Within ωB97M-V//r2SCAN+rVV10, the etch step (*Si)SiF3 + HCl(g) → *SiH + SiClF3(g) (HCl breaking the last Si-Si back bond; once the site has reacted with 2 HF) on H-terminated Si(111) with one H per top-layer Si atom (surface unit cell of 1.15 nm²) (remark: r2SCAN+rVV10 missed its lab check on barriers; a higher saddle may lie on the way; other bonds change too) is found to have an activation barrier (from the adsorbed state) of 1.94 eV, a transition-state energy (relative to the separated reactants) of 1.74 eV and a reverse barrier (from the adsorbed products) of 2.43 eV.

The reaction ethanedithiol → C2H5S2* + H* (by S-H scission; ethanedithiol = 1,2-ethanedithiol) on clean copper (111) surface (0.88 nm² surface unit cell) was studied in rev-vdW-DF2//r2SCAN+rVV10 (remark: r2SCAN+rVV10 missed its lab check on barriers), where its activation barrier (from the adsorbed state) equals 0.37 eV and its transition-state energy (relative to the separated reactants) equals -0.57 eV.

The reaction Cl* + H* → HCl(g) (recombinative desorption) at the two atoms of one dimer (Si-Cl and Si-H) on otherwise clean Si(001)-2×1 with one C atom at the nearest like top-layer site not bonded to the site (surface cell area 2.36 nm²) was studied in RPBE//r2SCAN+rVV10 (remark: r2SCAN+rVV10 missed its lab check on barriers; no saddle was found), where its activation barrier equals 2.37 eV.

Within r2SCAN+rVV10, the reaction aniline → NHPh* + H* (by N-H scission, opening one of the surface's Si-O bonds) on amorphous SiO2 with 4.1 OH per nm² (1.45 nm² cell) (remark: this method missed its lab check on barriers; one patch of a glass that a learned potential made; the slab has a lower form) is found to have an activation barrier (from the adsorbed state) of 1.82 eV and a transition-state energy (relative to the separated reactants) of 0.69 eV.

Within optB88-vdW//r2SCAN+rVV10, the reaction O-H* + BuCHCH2 → O-(BuCHCH2·H)* (BuCHCH2 = 1-hexene) on non-crystalline Al₂O₃ with 7.2 surface OH groups per square nanometer (1.11 nm² surface unit cell) (remark: r2SCAN+rVV10 missed its lab check on barriers; one patch of a glass that a learned potential made; the slab has a lower form) is found to have an activation barrier (from the adsorbed state) of 1.49 eV and a transition-state energy (relative to the separated reactants) of 0.59 eV.

The reaction Ge2H6(g) → GeH3* + GeH3* (dissociative adsorption; GeH3 goes to the Si atom and GeH3 to the Ge atom) at two bonded surface atoms (bare Si and bare Ge) on otherwise H-covered Si(110) (1.25 nm² cell) was studied in HSE06-D3(BJ)//r2SCAN+rVV10 with a CCSD(T) cluster correction (remark: r2SCAN+rVV10 missed its lab check on barriers), where its activation barrier (from the adsorbed state) equals 0.70 eV, its transition-state energy (relative to the separated reactants) equals 0.18 eV and its overall barrier (largest rise from any state to a later one) equals 0.70 eV.

Within rev-vdW-DF2//r2SCAN+rVV10, the reaction RuCp2 → Ru(C5H5)* + C5H5* (dissociative adsorption) on adsorbate-free W(110) (surface cell area 1.13 nm²) (remark: r2SCAN+rVV10 missed its lab check on barriers; a lower path may exist; the saddle may be that of another motion) is found to have an activation barrier (from the adsorbed state) of 0.98 eV, a transition-state energy (relative to the separated reactants) of 0.07 eV, a reverse barrier of 4.54 eV and an overall barrier (largest rise from any state to a later one) of 0.98 eV.

The reaction C3H9OSi* + H* → C3H10OSi at a full inhibitor layer of (dimethylamino)trimethylsilane (bound by SiMe3(NMe2) + H* → SiC3H9* + C2H7N; 3.4 per nm²) on non-crystalline InGaZnO₄ with 6.9 surface OH groups per square nanometer (1.16 nm² surface unit cell) was studied in ωB97M-V//r2SCAN+rVV10 (remark: r2SCAN+rVV10 missed its lab check on layers' densities and losses; one patch of a glass that a learned potential made; the saddle may be that of another motion; the slab has a lower form), where its activation barrier equals 1.59 eV.

The reaction O-H* + Zr(NMe2)4 → O-Zr(NMe2)3* + HNMe2 (first ligand exchange) on hydroxylated monoclinic HfO2(-111), with 2.3 terminal OH and 2.3 bridging OH per nm² (1.31 nm² cell) was studied in HSE06-D3(BJ)//r2SCAN+rVV10 (remark: r2SCAN+rVV10 missed its lab check on barriers), where its activation barrier (from the adsorbed state) equals 0.06 eV, its transition-state energy (relative to the separated reactants) equals -3.18 eV and its reverse barrier (from the adsorbed products) equals 0.37 eV.

Within r2SCAN+rVV10, the reaction WF6 → WF5* + F* (dissociative adsorption) on adsorbate-free Ru(0001) (surface cell area 1.01 nm²) (remark: this method missed its lab check on barriers; a higher saddle may lie on the way; the saddle covers only a later part of the step) is found to have an activation barrier (from the adsorbed state) of 0.03 eV, a transition-state energy (relative to the separated reactants) of -1.26 eV and a reverse barrier of 0.23 eV.

Within RPBE//r2SCAN+rVV10, the reaction AsH2C(CH3)3(g) + CH3* → AsHC(CH3)3* + CH4(g) (exchange with a surface group; the molecule's H atom bonds to the surface group's C atom, and the rest of the molecule stays on the surface) at a surface In atom on otherwise pristine InP(001)-2×4 in the mixed-dimer model (H on an adjacent P, 2.77 nm² surface cell) (remark: not checked against measurements; a higher saddle may lie on the way; the barrier may be largely the molecule's release from another site) is found to have an activation barrier (from the adsorbed state) of 1.73 eV, a transition-state energy (relative to the separated reactants) of 1.80 eV, a reverse barrier (from the adsorbed products) of 2.22 eV and an overall barrier (largest rise from any state to a later one, desorption included) of 1.80 eV.

Within HSE06-D3(BJ)//r2SCAN+rVV10, the etch step (*Ge)3GeF + HF(g) + HF(g) → (*Ge)2GeF2 + *GeH + HF(g) (HF breaking the Ge-Ge back bond, with a second HF as the proton's relay) on Ge(111) surface with each topmost Ge atom bonded to one H atom (1.25 nm² supercell) (remark: r2SCAN+rVV10 missed its lab check on barriers) is found to have an activation barrier (from the adsorbed state) of 2.48 eV, a transition-state energy (relative to the separated reactants) of 1.63 eV and a reverse barrier (from the adsorbed products) of 1.54 eV.

Within r2SCAN+rVV10, the reaction O-H* + Ru(dmpd)2 → O-Ru(dmpd)* + Hdmpd (Ru(dmpd)2 = bis(2,4-dimethylpentadienyl)ruthenium) on hydroxylated monoclinic ZrO2(-111), with 4.5 bridging OH per nm² (1.33 nm² cell) (remark: this method missed its lab check on barriers) is found to have an activation barrier (from the adsorbed state) of 1.36 eV and a transition-state energy (relative to the separated reactants) of 0.24 eV.

The reaction O-H* + O-Mg(C5H5)* → (O)2Mg* + CpH (later ligand exchange; following O-H* + MgCp2 → O-Mg(C5H5)* + CpH; the grafted Mg is bonded to one O and two OH of the surface) on hydroxylated MgO(111), with 13.1 bridging OH per nm² (0.91 nm² cell) was studied in r2SCAN+rVV10 (remark: this method missed its lab check on barriers; no saddle was found), where its activation barrier equals 2.71 eV.

Within HSE06-D3(BJ)//r2SCAN+rVV10, the reaction SiMe2(NMe2)2 → SiMe2(NMe2)* + NMe2* (with further changes of bonds; SiMe2(NMe2)2 = bis(dimethylamino)dimethylsilane) on OH-covered Cu₂O(100) (5.6 bridging OH per nm²), a model for native Cu oxide (1.43 nm² surface unit cell) (remark: r2SCAN+rVV10 missed its lab check on barriers; the saddle covers only part of the step) is found to have an activation barrier (from the adsorbed state) of 1.64 eV and a transition-state energy (relative to the separated reactants) of 0.54 eV.

Within ωB97M-V//r2SCAN+rVV10 with a CCSD(T) cluster correction, the etch step (*N)2(*NH)Si(NH2) + HF(g) + NH3(g) → (*N)2SiF(NH2)···*NH2 + NH3(g) (HF adding across the Si-N back bond (to *NH), with NH3 as the proton's relay) on beta-Si₃N₄ (0001) surface bearing 6.0 NH₂ and 6.0 NH per nm² (surface unit cell of 1.50 nm²) (remark: r2SCAN+rVV10 missed its lab check on barriers; a lower path may exist) is found to have an activation barrier (from the adsorbed state) of 1.68 eV, a transition-state energy (relative to the separated reactants) of 0.62 eV, a reverse barrier (from an intermediate) of 0.88 eV and an overall barrier (largest rise from any state to a later one, desorption included) of 1.68 eV.

Within r2SCAN+rVV10, the reaction O-H* + AsH3 → O-AsH2* + H2 on a-Si₂N₂O with NH₂, OH and NH surface densities of 1.7, 3.4 and 3.4 nm⁻² (1.18 nm² surface unit cell) (remark: this method missed its lab check on barriers; its edge-sharing tetrahedra may be unusually reactive; one patch of a glass that a learned potential made; the slab has a lower form) is found to have an activation barrier (from the adsorbed state) of 2.45 eV and a transition-state energy (relative to the separated reactants) of 2.13 eV.

The reaction Sn(NMe2)4 → Sn(NMe2)3* + NMe2* (dissociative adsorption) on bare TiN film surface, (100) orientation (surface cell area 1.16 nm²) was studied in r2SCAN+rVV10 (remark: this method missed its lab check on barriers; no saddle was found), where its activation barrier (from the start of the path) equals 0.00 eV.

The reaction SiMe2(NMe2)2 → SiMe2(NMe2)* + NMe2* (SiMe2(NMe2)2 = bis(dimethylamino)dimethylsilane) on amorphous WO3 with 4.1 OH per nm² (a model of tungsten's native oxide) (1.46 nm² cell) was studied in rev-vdW-DF2//r2SCAN+rVV10 (remark: r2SCAN+rVV10 missed its lab check on barriers; one patch of a glass that a learned potential made), where its activation barrier (from the adsorbed state) equals 0.70 eV and its transition-state energy (relative to the separated reactants) equals -0.38 eV.

Within RPBE//r2SCAN+rVV10, the ligand transfer F* + HCl → Cl* + HF, which hands Cl to a top Hf atom (originally bonded to 6 F) on amorphous form of HfF₄ (surface unit cell of 1.39 nm²) (remark: r2SCAN+rVV10 missed its lab check on barriers; one site of one small amorphous model) is found to have an activation barrier (from the adsorbed state) of 0.42 eV, a transition-state energy (relative to the separated reactants) of 0.54 eV, a reverse barrier (from the adsorbed products) of 0.12 eV and an overall barrier (largest rise from any state to a later one, desorption included) of 0.54 eV.